First-principles data

HSE06 ΔSCF on r²SCAN+rVV10 geometries predicts that an O atom (in C4H11HfO3; bonded to H and Hf; accepting an H bond from O) of the adsorbed product of the step O-Hf(OEt)3* + H2O → O-Hf(OH)(OEt)2* + EtOH (earlier: Hf(OEt)4 monomer binds at O-H and loses OEt as EtOH) on SiO2(101) (α-cristobalite, single SiOH: 4.9 nm⁻²) (areal coverage of 0.61 per square nanometer) (remark: not checked against measurements; the product may have lower forms) has an O 1s BE shift from O with 2 bonded H neighbors in H2O vapor of -2.28 eV.